Task: estimate the DFT (r2SCAN) result for hexagonal Cd$_{2}$Ho in P6/mmm, No. 191.
Answer: bare conduction-electron plasma energy E$_{p}$ 5.53 eV, smallest principal value of unscreened ħω_p 4.84 eV, lowest-energy plasmon 7.52 eV, plasmonic FOM (−Re ε/Im ε) at 633 nm 0.63, percentage of solar radiation absorbed by an opaque slab 41 % and daylight transmittance of a 10 nm film 44 %

Task: estimate the DFT (r2SCAN) result for tetragonal GaN$_{4}$Ti$_{8}$ in I4/m, No. 87.
Answer: bare conduction-electron plasma energy E$_{p}$ 2.69 eV, smallest principal value of unscreened ħω_p 1.93 eV, lowest-energy plasmon 14.87 eV, percentage of solar radiation absorbed by an opaque slab 45 %, daylight transmittance of a 10 nm film 26 % and width of the hyperbolic region 0.00 eV